DFT results

TaPd2Cu (110) surface in #123, 6.0 Å thick film / DFT-r2SCAN (remark: doubtful) / electronic density of states near the Fermi level (within about 0.2 eV): 0.495 states/eV per atom
PtPdTe3S in #156, nanosheet, 2-layer / rev-vdW-DF2 (remark: doubtful: the average over energy may be far from the value at the Fermi level itself, and can even change the other way) / electronic density of states near the Fermi level (within about 0.2 eV): 0.465 states/eV per atom
PtSeTe (11-20) surface in #156, 5.9 Å thick film / r2SCAN+SOC / electronic density of states near the Fermi level (within about 0.2 eV): 0.379 states/eV per atom
TaAu2Cu in P4/mmm, (110) surface, 8.2 Å film / DFT-PBEsol / electronic density of states near the Fermi level (within about 0.2 eV): 0.693 states/eV per atom
Pd3ZnIn2 (101) surface in #123, 12.0 Å thick film / DFT (LDA) / electronic density of states near the Fermi level (within about 0.2 eV): 0.383 states/eV per atom
Fe5Pd7 in C2/m, (100) surface, 19.8 Å film / r2SCAN+rVV10 / electronic density of states near the Fermi level (within about 0.2 eV): 0.650 states/eV per atom / spin polarization P close to the Fermi level: -59.78 % / maximum spin magnetic moment on a single atom: 3.476 Bohr magnetons
PtCu2Al2 in P3m1 / BLYP / electronic density of states near the Fermi level (within about 0.2 eV): 0.321 states/eV per atom
Rh2Pt (001) surface in #139, 11.5 Å thick film / DFT-r2SCAN / electronic density of states near the Fermi level (within about 0.2 eV): 1.769 states/eV per atom